corundum (aluminum(III) oxide), Ca-Ge pair (Ca_Al–Ge_Al), charge +1, spin 1/2, about C1 symmetry, nucleus: Al with 6 O at 1.80 to 2.01 Å, 1.99 Å from the atom with the most spin by DD-PBE0 on HSE06 geometries → ∫(ρ↑ − ρ↓) dV over the atom's Voronoi cell -0.008 electrons
ZnF2 (101), reaction Zn* + 2 F* + 2 HCl(g) → Zn vacancy + ZnCl2(g) + 2 HF(g) at a top Zn atom (originally bonded to 5 F), A = 1.32 nm² per surface cell by r2SCAN+rVV10 (remark: this method missed its lab check on which materials etch) → ΔE_overall per atom removed 2.41 eV
the gas-phase ion-pair formation e⁻ + MoCl2(NMe2) → MoCl2⁻ + NMe2⁺ (rearranged) + e⁻ by PBE0-D3(BJ)//ωB97X-D3(BJ) (remark: not checked against measurements) → thermodynamic threshold energy at 0 K 6.83 eV
Fe-for-Pt substitution in a freestanding 1T-phase PtS2 monolayer by rev-vdW-DF2 (remark: a lower bound, as the guest's own compounds aren't counted; not checked against measurements) → energy of formation when neutral, platinum-rich, taking iron from its bcc crystal 0.55 eV, energy of formation when neutral, sulfur-rich, taking iron from its bcc crystal -0.45 eV
V_O with added F near the a-SiO2/a-InGaZnO4 interface, 5.6 Å from interface 1 on the amorphous SiO2 side by HISS (remark: one site in one model; a lower state of another sort isn't counted; not checked against measurements) → energy gain on capture of a free F atom (positive if bound), Fermi level at the a-InGaZnO4 valence band maximum 3.11 eV, binding energy of F relative to a free F atom (positive if bound), Fermi level at midgap of amorphous InGaZnO4 4.89 eV, E_bind of F (isolated-atom reference, positive = stable against loss of the atom), EF at the amorphous InGaZnO4 CBM 6.67 eV
α-cristobalite SiO2(101) with 4.9 single Si-OH groups per nm², etch step (*O)SiF3 + HF(g) + HF(g) → *OH + HF(g) + SiF4(g) (HF breaking the last Si-O back bond, with a second HF as the proton's relay; once the site has reacted with 2 HF), A = 1.63 nm² per surface cell by ωB97M-V//r2SCAN+rVV10 (remark: not checked against measurements) → co-adsorption energy of both molecules before reaction (negative if bound) -1.16 eV, ΔE (separated reactants → separated products) -0.07 eV, ΔE_rxn (separated reactants → separated products, most favourable site found) -0.13 eV, reaction energy from the separated reactants to the adsorbed products, before desorption -0.89 eV, energy required to desorb both product molecules into the gas phase 0.82 eV
extra germanium atom in amorphous SiO2 with an OH content of one group per six Si atoms, mean over the most stable site of each cell by r2SCAN+rVV10 on r2SCAN geometries (remark: not checked against measurements; the glass is a bond-switching model) → (+2/0) charge transition level above the VBM 2.16 eV
a free-standing (001) film of 6 cation layers cut from monoclinic (P21/c) Hf0.5Zr0.5O2, Hf and Zr in alternate planes, with 4 H2O taken up on each face per 27 Å² cell by LDA on r2SCAN+rVV10 geometries (remark: not checked against measurements; some molecules are loosely bound and turn easily; sensitive to the arrangement of H) → abs. face-to-face vacuum-level offset 0.16 eV
bare Cu2O (111) substrate, C atom (bonded to H, 2 C and Ru; one of 6 alike) of intact adsorbed Ru(EtCp)2, adsorbate coverage of 0.81 per nm² by HSE06 ΔSCF on r2SCAN+rVV10 geometries (remark: its lab check passed, but had no case like this; another termination may be more stable; the surface is metastable, as it has a lower form) → EB(C 1s) (adsorbate-free surface E_vac = 0, calibrated to one experimental line) 290.15 eV
bilayer of a-HfO2 on top of a-InGaZn4O7, O atom (bonded to 1 Ga at 1.96 Å and 3 Zn at 1.98 to 2.15 Å; 2.4 Å from the defect's centre; 4.3 Å into the amorphous InGaZn4O7 from the interface) at an O vacancy (charge 0; 2.0 Å into the amorphous InGaZn4O7 from the interface) in a stack by PBEsol ΔSCF on HSE06 geometries (remark: atoms' shifts narrowly missed their lab check; one small model of the interface; includes a wider rearrangement of the stack; atoms move off their sites) → O 1s BE shift (reference: mean peak position inside the amorphous InGaZn4O7, defect absent) 0.57 eV, initial-state contribution to the O 1s core-level shift relative to the mean line position inside defect-free amorphous InGaZn4O7 0.67 eV, core-hole relaxation contribution to the O 1s chemical shift vs. the defect-free a-InGaZn4O7 interior average -0.10 eV
OSG (SiCOH) with a Si-CH2-Si to Si-O-Si ratio of 1:3 (Si32C16O48H32 cell), reaction Si-O + CH3OH → Si-OCH3 + H-O of one molecule with one Si-O bond, attack on Si bonded to 3 O and 1 C, cleaving one typical 1.62 Å bond to O that bridges 2 Si at 143° by PBE0-D3(BJ) on r2SCAN+rVV10 geometries (remark: the glass is a bond-switching model) → computed zone-centre energy gap of the cell prior to the molecule's arrival 7.01 eV, computed zone-center band gap of the supercell with the intact molecule next to the reaction site 7.12 eV, computed Γ–Γ gap of the periodic cell in the product configuration 6.84 eV
amorphous In-Ga mixed oxide with a molar In-to-Ga ratio of 3:1, O atom (bonded to 2 In and 1 Ga; 2.53 Å from the defect) at interstitial H (charge -1; as H on metal; nearest metals Ga at 1.7 Å, In at 2.0 Å, Ga at 2.6 Å, In at 3.6 Å and Ga at 3.7 Å) by LAK on r2SCAN geometries (remark: such values missed their lab check; a learned potential made the glass; usually not the lowest form at this charge) → C_Q(¹⁷O) 5.38 MHz
Ga vacancy with added 3 H near the interface of Al2SiO5 on GaN(0001), 3.5 Å into the GaN from its (0001) gallium-face interface with Al2SiO5 (interface 1) by HSE06 (remark: one site in one model; not checked against measurements) → E_bind(3 H) referenced to free atoms, positive for binding, q = 0 for both initial and final states 14.32 eV, binding energy of 3 H atoms with respect to free atoms, positive for bound, Fermi level at the GaN conduction-band edge 10.50 eV
SiMe3Cl adsorbed on bare monoclinic ZrO2(001), coverage 0.93 per nm², reacted: split into SiC3H9 (on O) and Cl (on Zr), 1 Si-Cl bond opened by rev-vdW-DF2//r2SCAN+rVV10 (remark: not checked against measurements; the surface is metastable, as it has a lower form; other products may be lower) → adsorption energy with surface reaction, referenced to the gas-phase molecule (exothermic negative) -2.56 eV
pristine Ru(0001) slab, band of the rock of CH3 bonded to N (the highest in wavenumber of 3 such; one mode per cell) at the reacting site before the step SiMe3* → SiMe2* + Me* (earlier: SiMe3(NMe2) dissociates at its bond to NMe2), A_cell = 1.0 nm² by r2SCAN+rVV10 (remark: such values missed their lab check in r2SCAN+rVV10) → harm. freq. 1206 cm⁻¹, harmonic wavenumber ν̃ of the deuterated analogue (D instead of H) 1058 cm⁻¹
aminated monoclinic HfO2(001), with 3.8 bridging NH2 and 3.8 bridging OH per nm², reaction N-H* + MoO2Cl2 → N-MoO2Cl* + HCl (first ligand exchange), 1.06 nm² cell by rev-vdW-DF2//r2SCAN+rVV10 (remark: r2SCAN+rVV10 missed its lab check on barriers; a higher saddle may lie on the way; a lower path may exist; the path ends above the lowest product, and the step's own rise may be far lower) → overall energy barrier including desorption (largest rise from any state to a later one) 1.81 eV
tetragonal BaTiO3(001) thin film (space group P4mm) with platinum (001) top and bottom electrodes shorted together, film of 25 cation planes ending in BaO, fcc Pt taking the film's in-plane lattice, abrupt single-domain model, planes indexed from the interface with negative polarization bound charge by r2SCAN+rVV10 (remark: not checked against measurements) → mean net Bader charge on the cations of cation layer 7 1.56 e, mean net Bader charge on the cations of cation layer 8 2.28 e, mean net Bader charge on the cations of cation layer 9 1.56 e, mean net Bader charge on the cations of cation layer 10 2.28 e, mean net Bader charge on the cations of cation layer 11 1.56 e, mean net Bader charge on the cations of cation layer 12 2.28 e
β-trisilicon tetranitride, O-vacancy pair (O_N–V_N), on N bonded to 3 Si at 1.73 Å on average and N bonded to 3 Si at 1.74 Å on average, magnetization 1 μB per cell at charge +1 and 0 μB per cell at charge 0 by HSE06 (remark: one charge is never the lowest (negative U); such values missed their lab check) → emission FWHM at 0 K for electron capture in charge state +1 0.63 eV
gaseous butanal, C atom (bonded to H, O and C), isolated molecule by all-electron r2SCAN ΔSCF on r2SCAN+rVV10 geometries → C 1s binding energy shift relative to C bonded to 4 H in gas-phase CH4 2.79 eV
amorphous In-Ga oxide (In:Ga = 1:5), O atom (bonded to 3 Ga; 3.18 Å from the defect) at interstitial H (charge -1; as H on metal; nearest metals Ga at 1.5 Å, Ga at 3.0 Å, Ga at 3.0 Å, Ga at 3.2 Å and Ga at 3.3 Å) by r2SCAN (remark: not checked against measurements; a learned potential made the glass; usually not the lowest form at this charge; without the cell's charged background, about 0.2 eV higher per unit of positive charge; with the core hole its sign may differ) → O 1s binding energy shift in the initial-state approximation, relative to the O mean in the pristine film 0.09 eV, initial-state chemical shift of the O 1s XPS binding energy from the same atom's defect-free value -0.22 eV
initially bare TiN(100), then modified (added Cl: 2.8 per nm²), recoil ejection of TiCl from the surface, kick along the outward normal to the group TiCl as a whole, which has 5 Ti-N bonds to the surface and whose Ti lies 2.31 Å below the highest atom, 0.71 nm² cell at 0 K, one trajectory after a recoil of 8.573 eV by r2SCAN molecular dynamics → potential energy change ΔV at 162.96 fs along the trajectory 7.52 eV
outdiffusion of sulfur at the ZrSi2(021) surface with Si termination, cell axes with c < a < b, S density 1.6 nm⁻², from the best site ≤ 2.58 Å beneath the surface to the best surface site by RPBE + harmonic transition-state theory on rescaled rev-vdW-DF2 geometries and vibrations (remark: not checked against measurements; metastable, as a structure with a displaced host atom lies over 1 eV lower) → decimal logarithm of the rate constant k in reciprocal seconds at 200 °C 10.0, decimal logarithm of the rate constant k in reciprocal seconds at 300 °C 10.5, decimal logarithm of the rate constant k in reciprocal seconds at 400 °C 10.9
conversion of surface-bound Al(CH3)3I and MoO2I into surface-bound Al(CH3)2I and MoO2(CH3)I on Mo(111) by optB88-vdW//rev-vdW-DF2 (remark: this method puts whole depositions too far uphill; a pose with a barely broken bond is lower) → ΔEr (each adsorbed species calculated separately) -1.08 eV
H2* on Al3Ta(110) (Al-terminated) with 6.5 I per nm² pre-adsorbed, lateral cell area: 1.4 nm² by RPBE//rev-vdW-DF2 (remark: the same calculation in rev-vdW-DF2 missed its lab check on clean surfaces; the layer has a lower arrangement that the search missed) → adsorption energy ΔE_ads (exothermic negative) 0.01 eV, ΔE_ads relative to the clean surface (positive = weaker adsorption) 0.00 eV
Ta2AlC (P63/mmc), interstitial Ge by RPBE on r2SCAN geometries (remark: not checked against measurements) → heat of solution of Ge from bulk germanium 2.48 eV
indium monophosphide (F-43m), primary In recoil, one simulation of a primary knock-on atom with 4 bonds to phosphorus, 0 K cell of 144 atoms, launched with 10.9 eV roughly 3° off [-1-1-1] and 68° from head-on toward a bonded neighbor, launch line passing 2.2 Å from the phosphorus atom 4.4 Å ahead by r2SCAN (remark: not checked against measurements; may be off, as a trajectory didn't conserve energy well) → max. PE over trajectory frames (perfect lattice taken as zero) 9.17 eV
wurtzite AlN (P63mc), vacancy of N next to interstitial H, charge -1, C1 but nearly Cs symmetry by r2SCAN → mean H–Al distance (defect H to 2 Al neighbours) 1.632 angstrom, net integrated spin magnetization 1 Bohr magnetons
O vacancy in amorphous In–Ga–Zn–O with a cation ratio In:Ga:Zn of 3:1:1, S1 (168-atom structural model) by HISS + transition-state theory with r2SCAN prefactors (remark: a learned potential made the glass; not checked against measurements) → base-10 logarithm of the defect diffusivity in cm²/s at 100 °C in the +2 charge state -23.0, base-10 logarithm of the defect diffusivity in cm²/s at 200 °C in the +2 charge state -18.3
zircon-type hafnium(IV) silicate, La-vacancy pair (La_Hf–V_O), charge +2, spin 1/2, about C1 symmetry, nucleus: Si with 4 O at 1.60 to 1.65 Å, 1.65 Å from the atom with the most spin by DD-PBE0 on HSE06 geometries (remark: the defect's images may have set the spin's place; the isotropic part lacks core polarization) → isotropic ²⁹Si hyperfine parameter A_iso 26.3 MHz, ²⁹Si dipolar hyperfine coupling T (A∥ = a_iso + 2T) -0.91 MHz
N in-diffusion at Rh(211) (stepped surface), weakest-bound N_ads of 7 per cell (9.9 atoms nm⁻²), starting in the first 2.15 Å below the surface and ending 2.15–4.3 Å below it, both at minimum-energy sites, coadsorbates staying on the surface by rev-vdW-DF2 + harmonic transition-state theory (remark: not checked against measurements; a whole plane shifted sideways, so it may depend on the slab's size) → decimal logarithm of the rate constant k in reciprocal seconds at 200 °C -2.9, decimal logarithm of the rate constant k in reciprocal seconds at 300 °C -0.1, decimal logarithm of the rate constant k in reciprocal seconds at 400 °C 1.8
the product complex of the gas-phase reaction MoH2Cp2 + Si(NH2)4 → MoH2(NH2)Cp + Si(NH2)3(cyclo[CHCHCHCHCH]), singlet; second reactant: a molecular model of an amino group; surface modeled: silicon nitride by r2SCAN-D4//ωB97X-D3(BJ) (remark: not checked against measurements) → enthalpy change from the free reactants at 298 K 165.0 kJ mol⁻¹
germanium (Fd-3m), ordered alloy formed by replacing 1 out of every 16 Ge atoms with As, neutral Ge15As supercell, space group F-43m, uniaxial tension along [111], all other stress components relaxed by HSE06 on r2SCAN geometries (remark: not checked against measurements; a rough estimate, from a coarse k-mesh; earlier instabilities weren't tested) → ideal strength in tension, estimated at the strain where the r2SCAN stress peaks 12.9 GPa